Simulation summary

With LAK on r2SCAN geometries, we obtain for an O atom (bonded to 2 Ga and 2 Zn; to 2 Ga and 1 Zn without the defect; 2.90 Å from the defect) at an O vacancy (charge +2; the missing O was bonded to 1 In, 1 Ga and 1 Zn; nearest metals In at 1.8 Å, Zn at 2.1 Å, Ga at 2.5 Å, Zn at 2.8 Å and Zn at 3.1 Å) in low-density a-InGaZnO$_{4}$ model with ρ = 5.24 g·cm⁻³ (remark: such values missed their lab check; a learned potential made the glass; includes a lasting rearrangement of the glass) a ¹⁷O NMR quadrupolar coupling parameter C_Q of -2.54 MHz.

With CCSD(T)//ωB97X-D3(BJ), we obtain for the gas-phase dissociative ionization e⁻ + CH3CHFCH3 → iPr⁺ + F + 2 e⁻ (parent molecule: 2-fluoropropane) a thermochemical threshold at 0 K of 12.30 eV.